Calculated properties

crystal & symmetry & functional & remark & formation energy [eV per atom] \\
\hline
AlTaO$_4$ & C2/m, no. 12 & DFT (LDA) & doubtful: it includes the strain energy of another functional's geometry & -3.34 \\
GaTaCGe & P3m1 & DFT-PBEsol & doubtful: it includes the strain energy of another functional's geometry & 0.28 \\
LiNi2Cu3F12 & Cmmm & PBE+U & - & -2.13 \\
Ta$_2$WMoSe$_8$ & Imm2, no. 44 & r²SCAN+rVV10 & - & -0.79 \\
MnFePdNi & Pmmm & SevenNet-l3i5 (machine-learned potential) & - & -0.05 \\
SrFe$_2$Nb$_2$O$_9$ & Aea2, no. 41 & PBE+U & - & -2.63 \\
Sn$_2$Pb$_3$CGe$_4$ & Imm2, no. 44 & DFT-PBEsol & - & 0.49 \\
Ba$_2$ZrTiO$_6$ & P4/mmm, no. 123 & DFT-PBE & - & -3.18 \\